Simulation summary

HSE run on MnSc2O4 in Fd-3m finished: calculated bandgap = 4.48 eV
r²SCAN run on HfPdGa(112̄1) surface in P6̄2m, no. 189 finished: specific surface energy = 1.67 J/m2
r²SCAN run on Cs₈Cd₇In₈CrF₄₈ in P1, no. 1 finished: ρ_calc = 4.81 g cm⁻³, decomposition energy ΔE_d (compound minus competing phases) = 16 meV per atom, atomization energy per atom = 3.88 eV/atom
r²SCAN run on Ga2AlAsSe3 in Cm finished: G = 28 GPa, Young modulus = 69 GPa